crystal	space group	system	method	remark	result
solid Ti(C15H39N4Si3)(NHtBu) (C15H39N4Si3 has SMILES C[Si](C)(C)[N-]CCN(CC[N-][Si](C)(C)C)CC[N-][Si](C)(C)C)	-	molecular crystal, space group Cc, 2 formula units per primitive cell, hypothetical packing copied from the Zr analogue, an ordered model of a disordered crystal	r2SCAN+rVV10//rev-vdW-DF2	the same calculation in rev-vdW-DF2 missed its lab check on differences between like compounds; melting and decomposition are ignored	common logarithm of the equilibrium vapor pressure in Pa at 25 °C -6.4; common logarithm of the equilibrium vapor pressure in Pa at 150 °C 0.6; common logarithm of the equilibrium vapor pressure in Pa at 200 °C 2.3; common logarithm of the equilibrium vapor pressure in Pa at 250 °C 3.7; temperature giving 1 Torr saturation vapor pressure over the solid 466 K
zinc-blende indium phosphide	-	In_P, charge -1, spin 1/2, about Cs symmetry, nucleus: In with 4 In at 2.63 to 2.79 Å, part of the defect and with the most spin	HSE06	-	net spin within the atom's Voronoi cell 0.277 electrons; PAW-sphere s spin population of the atom 0.005 electrons; net p-electron spin within the atom's projector augmented-wave sphere 0.268 electrons; d contribution to the site's PAW-sphere spin magnetisation 0.012 electrons
H3PO4-induced scission of the Si–O linkage of SiF3-OH in the aqueous phase	-	3 further explicit waters, etchant at 1 mol/L, associative path	ωB97M-V/SMD//B3LYP-D4	this method missed its lab check; the change with temperature is unreliable; rough, as its top isn't a saddle	ΔG‡ at 80 °C (maximum rise in G from the reactants or any prior minimum) 52.8 kJ mol⁻¹; log10 of the pseudo-first-order Eyring rate constant per bond in s⁻¹ at 80 °C and 1 mol/L etchant 5.1; ΔG‡ at 160 °C (maximum rise in G from the reactants or any prior minimum) 68.5 kJ mol⁻¹; log10 of the pseudo-first-order Eyring rate constant per bond in s⁻¹ at 160 °C and 1 mol/L etchant 4.7
prereaction complex for the ligand exchange TaF5(g) + In(CH3)3(g) → Ta(CH3)F4(g) + In(CH3)2F(g)	-	singlet	PW6B95-D3(BJ)//ωB97X-D3(BJ)	not checked against measurements	H_rel (298 K, separated reactants as zero) -14.9 kJ mol⁻¹
amorphous oxide of In and Zn in the atomic ratio 5:1	-	O atom (bonded to 4 In; 3.48 Å from the defect) at interstitial H (charge -1; as H on metal; nearest metals In at 1.8 Å, In at 2.3 Å, In at 2.4 Å, In at 3.6 Å and In at 3.7 Å)	r²SCAN	not checked against measurements; a learned potential made the glass; usually not the lowest form at this charge; includes a lasting rearrangement of the glass; without the cell's charged background, about 0.2 eV higher per unit of positive charge; with the core hole its sign may differ	initial-state O 1s core-level binding energy shift relative to the O average in the defect-free film 0.11 eV; O 1s binding energy shift in the initial-state approximation, relative to the same atom without the defect 0.20 eV
amorphous InGaZnO4 with a surface OH density of 6.9 nm⁻²	-	band of the rock of CH3 bonded to Si (the highest in wavenumber of 3 such; 2 modes per cell) at the reacting site before the step O-H* + O-SiMe2(NMe2)* → (O)2SiMe2* + HNMe2 (earlier: SiMe2(NMe2)2 binds at O-H and loses NMe2 as HNMe2), 1.2 nm² cell	PBEsol	such values missed their lab check in r2SCAN+rVV10; one small patch, and a learned potential made the glass	ω_harm (intensity-weighted mean) 814 1/cm
2×1-reconstructed Ge(100) slab with both atoms of every dimer singly H-terminated	-	Ta atom (in C8H24N4Ta; bonded to 4 N, and to Ge of the surface) of the adsorbed product of the step Ge-H* + Ta(NMe2)5 → Ge-Ta(NMe2)4* + HNMe2, coverage 0.78 per nm²	PBEsol ΔSCF on r2SCAN+rVV10 geometries	its lab check passed, but had no case like this; its calibration, in a metal, may not carry over; the product may have lower forms; less sure, as electrons probably drifted into a level that the hole pulls down; less sure for a transition metal in a compound	Ta 4f7/2 BE (vs. E_vac of the adsorbate-free surface, one-point calibration to experiment) 29.30 eV
one adsorbed Ti atom on an Au(100) substrate	-	-	transition-state theory on RPBE with r2SCAN+rVV10's prefactor	the same calculation in r2SCAN+rVV10 missed its lab check on barriers; the adatom is metastable, as it's lower once it enters or rearranges the surface; functionals disagree on its spin	hop frequency per pathway in the easiest direction at 25 °C 7.6e-07 s⁻¹; hop frequency per pathway in the easiest direction at 100 °C 0.0046 s⁻¹; hop frequency per pathway in the easiest direction at 250 °C 93 s⁻¹; hop frequency per pathway in the easiest direction at 400 °C 23000 s⁻¹
GeO2-covered Ge(001) (model #2)	-	O atom (bonded to 2 Ge at 1.75 Å with an angle of 123°; 3.7 Å from the defect's centre; 1.8 Å into the amorphous GeO2 from the interface) at a Ge dangling bond (backed by three Ge) (charge 0; spin moment 1 μB; at the interface) in a stack	PBEsol ΔSCF on HSE06 geometries	atoms' shifts narrowly missed their lab check; one small model of the interface; the mean of any spin-split line	O 1s binding energy shift relative to the average inside the defect-free amorphous GeO2 -0.70 eV
α-alumina	R-3c, rhombohedral	Y_Al–Mg_Al pair, charge +1, spin 1, about C1 symmetry, nucleus: Al with 6 O at 1.83 to 2.01 Å, 1.88 Å from the atom with the most spin	DD-PBE0 on HSE06 geometries	-	e²qQ/h of ²⁷Al -2.91 MHz; net spin within the atom's Voronoi cell -0.009 electrons
amorphous oxide of In and Zn in the atomic ratio 1:5	-	O atom (bonded to 1 In and 3 Zn; 2.94 Å from the defect) at an O vacancy holding one H (charge +1; as H on metal; the missing O was bonded to 4 Zn; nearest metals Zn at 1.9 Å, Zn at 2.0 Å, Zn at 2.1 Å, Zn at 3.1 Å and Zn at 3.1 Å)	r²SCAN	such values missed their lab check; a learned potential made the glass	¹⁷O C_Q -1.44 MHz; EFG tensor asymmetry 0.64
zinc-blende SiGe	F-43m	Cr on Si's site, an ordered alloy, charge 0, spin 1, about Td symmetry, nucleus: Cr with 4 Ge at 2.48 Å, part of the defect and with the most spin	HSE06	may be spin-contaminated	net spin within the atom's Voronoi cell 3.565 electrons; PAW-sphere s spin population of the atom 0.045 electrons; net p-electron spin within the atom's projector augmented-wave sphere -0.037 electrons; d contribution to the site's PAW-sphere spin magnetisation 3.395 electrons
hydroxylated (101) surface of α-cristobalite SiO2, 4.9 OH nm⁻², all single silanols	-	reaction O-Fe(C5H5)* + NH3 → O-Fe(NH2)* + CpH (co-reactant's ligand exchange; following O-H* + FeCp2 → O-Fe(C5H5)* + CpH; the grafted Fe is bonded to one O and one OH of the surface), 1.63 nm² cell	transition-state theory on r2SCAN+rVV10	this method missed its lab check on barriers; a lower path may exist; the products lie above the transition state	decadic logarithm of the rate per available site in 1/s, from the gas phase over the barrier, at 1 Torr and 200 °C -3.3; decadic logarithm of the rate per available site in 1/s, from the gas phase over the barrier, at 1 Torr and 300 °C -2.3; decadic logarithm of the rate per available site in 1/s, from the gas phase over the barrier, at 1 Torr and 400 °C -1.7; log10 of the surface reaction rate constant in s⁻¹, starting from the adsorbed state, at 100 °C -6.0; log10 of the surface reaction rate constant in s⁻¹, starting from the adsorbed state, at 200 °C -2.2; log10 of the surface reaction rate constant in s⁻¹, starting from the adsorbed state, at 300 °C 0.4
A-lanthanum oxide	-	vanadium on the La site, net spin 1 μB at charge +3 and 0 μB at charge +2	DD-r2SCAN	such values missed their lab check	full width at half maximum of the emission band at 0 K for electron capture at charge +3 0.47 eV
interstitial O in non-crystalline Ga-Zn oxide of metal ratio Ga:Zn = 1:2	-	at a site where it rests at charge 0 as a peroxide ion, with O bonded to Zn at 1.97 Å, Zn at 2.04 Å, Zn at 2.20 Å, and O bonded to Zn at 2.01 Å, Ga at 2.20 Å, Zn at 2.50 Å	HSE06 (relaxed in HSE06)	a learned potential made the glass; not checked against measurements, and a related check on crystals missed; one site in one model	transition level ε(−1/−2) measured down from the CBM 1.58 eV; transition level ε(0/−2) measured from the VBM 1.72 eV; transition level ε(−1/−2) measured from the VBM 1.25 eV
short-circuited Mo(110)/wurtzite Al0.75Y0.25N(0001)/Mo(110) capacitor	-	8 cation planes thick, ordered alloy with zigzag chains of the rarer cation, bcc Mo strained to fit the film, single domain	r2SCAN+rVV10	not checked against measurements	mean out-of-plane polar cation–anion off-centring in the bulk material 0.57 angstrom
cation–anion codoped Pca2₁ Hf0.5Zr0.5O2 (La on 3.12% of cation sites, H on 1.56% of anion sites)	-	stress-free, one quasi-random Zr16Hf15LaO63H cell, uniform polarization reversal through the tetragonal structure	r2SCAN+rVV10	this method missed its lab check; real films switch at far lower fields	forward-switching intrinsic E_c, from the steepest gradient of the energy–polarization path 13.5 MV/cm; intrinsic E_c from the steepest slope of the path (backward) 12.7 MV/cm
Ir diffusion along the Σ5 (210)[001] symmetric tilt grain boundary in fcc Rh	-	-	PBEsol	the same calculation in r2SCAN missed its lab check	E_segr vs the solute in its ground-state site in bulk Rh (<0 = bound) -0.02 eV
amine-functionalized monoclinic HfO2(001) bearing 3.8 bridging NH2 and 3.8 bridging OH groups per square nanometer	-	surface Hf atom (bonded to 5 O and N, and to O of the adsorbate; 1.2 Å below the adsorbate-free surface's top heavy atom) beside intact adsorbed H2O, coverage 0.95 per nm²	HSE06 ΔSCF on r2SCAN+rVV10 geometries	its lab check passed, but had no case like this; the surface is metastable, as it has a lower form; at best metastable, as a reacted form is lower; less sure for a transition metal in a compound	XPS chemical shift of Hf 4f7/2 from the substrate component -0.12 eV
F-Si(100) surface (2×1, 1 F on each dimer atom)	-	etch step (*Si)2(*SiF)SiF → the surface without it + SiF2(g) (SiF2 leaving, with its neighbour's F; biaxially strained by -2%), 1.14 nm² cell	rev-vdW-DF2//r2SCAN+rVV10	r2SCAN+rVV10 missed its lab check on desorption; for the first to leave a perfect terrace	energy of reaction to form the isolated products 3.74 eV
amorphous In-Zn oxide (In:Zn = 2:1)	-	Zn atom (bonded to 4 O; 3.19 Å from the defect) at an O vacancy with one H 4.4 Å away (charge -1; as H on metal; the missing O was bonded to 2 In and 2 Zn; the metals nearest to the vacant site are In at 1.8 Å, In at 2.0 Å, Zn at 2.2 Å, Zn at 3.2 Å and In at 3.5 Å)	r²SCAN	such values missed their lab check; a learned potential made the glass; the structure isn't a minimum in HSE06; it may ionize in a larger cell; metals trap two of the electrons, and in HSE06 such forms are almost never as stable as charge +1	⁶⁷Zn quadrupole coupling constant (C_Q) 8.3 MHz; EFG tensor asymmetry 0.35
gaseous NiMe2(tmeda)	-	name: dimethyl(tetramethylethylenediamine)nickel	G0W0@ωB97X-D3(BJ)//ωB97X-D3(BJ)	not checked against measurements	ionisation energy of occupied level 13, counted from the highest, degenerate levels grouped 13.4 eV; ionisation energy of occupied level 14, counted from the highest, degenerate levels grouped 13.7 eV; ionisation energy of occupied level 15, counted from the highest, degenerate levels grouped 14.0 eV; ionisation energy of occupied level 16, counted from the highest, degenerate levels grouped 14.5 eV; ionisation energy of occupied level 17, counted from the highest, degenerate levels grouped 14.8 eV; ionisation energy of occupied level 18, counted from the highest, degenerate levels grouped 15.6 eV
hexagonal wurtzite Al0.67Sc0.33N with a cation-site Hf fraction of 2.08% and an anion-site C fraction of 2.08%	-	stress-free, one quasi-random Al31Sc16HfCN47 cell, lowest unconstrained path found for polarization reversal in 48 formula units	r2SCAN+rVV10	not checked against measurements	switching barrier E_b 65.3 meV per formula unit
CH3C(C)NH2 adsorbed on Pt(111)	-	-	RPBE//rev-vdW-DF2	the same calculation in rev-vdW-DF2 missed its lab check	formation energy referenced to gas-phase CH4, NH3 and H2 3.28 eV